Simulation summary

Calculations on Li3BaCu2Si2 [R-3m] (wavelength: 633, thickness: 10) with DFT (r2SCAN) yield a lowest principal plasma energy of 1.37 eV, a plasma frequency anisotropy ω_p,mid/ω_p,max along the principal axes of 1, a width of the transparency window above the lowest plasmon of 0.00 eV, a R(633 nm) of 47 %, a −ε′/ε″ (633 nm) of 0.00 and a lightness L* of 76.
Calculations on Ba2 F2 Ga1 Ge3 [P-4m2, No. 115] (wavelength: 633, thickness: 10) with DFT (PBEsol) yield a lowest principal plasma energy of 0.10 eV, a R(633 nm) of 40 %, a −ε′/ε″ (633 nm) of 0.00, a lightness L* of 69, a color coordinate a* of 3 and a b* of -5.